We ran r2SCAN+rVV10 on SrZrO3 in the perovskite structure with 1 Al and 1 F substituting for Zr and O, respectively, per 8 f.u. (most favorable arrangement found, cell and ions relaxed, space group P1, referred to pseudo-cubic axes a ≤ b ≤ c) (remark: not checked against measurements; the cell is polar, so this may be a frozen ferroelectric's response; includes local shifts around the defects) and found that its ionic polarization from formal charges is 2.6 μC/cm².
When the reaction Ru(CH2CHCHCH2)(PhEt)(g) + 4 CH3OH(g) → Ru(s) + 6 C2H4(g) + 4 HCHO(g) (PhEt: ethylbenzene) is calculated with ωB97M-V with measured sublimation enthalpies (remark: this method missed its lab check), the reaction enthalpy at 298 K is 4.68 eV.
We ran binary-encounter-Bethe (BEB) theory on G0W0 levels//ωB97X-D3(BJ) on gaseous SnMe4 (name: tetramethyltin) (remark: not checked against measurements) and found that its total electron-impact ionization cross section at 12 eV is 0.858 Å², its total electron-impact ionization cross section at 15 eV is 2.68 Å², its total electron-impact ionization cross section at 20 eV is 7.06 Å², its total electron-impact ionization cross section at 30 eV is 12.9 Å², its total electron-impact ionization cross section at 50 eV is 17.0 Å² and its total electron-impact ionization cross section at 70 eV is 17.5 Å².
We ran LAK + Landauer transport on Co substituting for Cu at the Σ5 (310)[001] symmetric tilt grain boundary in θ-CuAl2 (solute coverage of 2.2 nm⁻²) (remark: the same calculation in r2SCAN missed its lab check on pure metals' clean boundaries; may include another fault beside the boundary; may not be converged) and found that its specific resistance added to the clean boundary's is 0.126 fΩ m², its specific resistance is 0.650 fΩ m², its mean electron reflection probability is 37.1 % and its Landauer conductance per area is 0.5707 ×10¹⁵ S/m².